Mg2SnPbO4 in I4mm; r²SCAN+D3(BJ) (remark: doubtful: it includes the strain energy of another functional's geometry); mixing energy relative to Sn3PbO4 and Mg3PbO4 in the I4mm structure: 18.55 meV per atom
MgSn2PbO4 in I4mm; SevenNet-l3i5+D3(BJ) (machine-learned potential) (remark: doubtful: the cell and its end members may not have kept one structure); mixing energy relative to Sn3PbO4 and Mg3PbO4 in the I4mm structure: 13.45 meV per atom